Simulation summary

- monoclinic ordered SnS0.75Se0.5Te0.75 (space group Pm), -3.6% [010] uniaxial strain: PBE+D3(BJ) maximum first-shell bond length around tellurium 2.945 angstrom, average lateral strain 1.278 %
- β-Y2Si2O7 (space group C2/m), +0.5% uniaxial strain along [001]: MACE-MPA-0 (machine-learned potential) energy difference ΔE with respect to the unstrained lattice 0.121 meV/atom, applied uniaxial stress (σ > 0 for tension) 0.574 GPa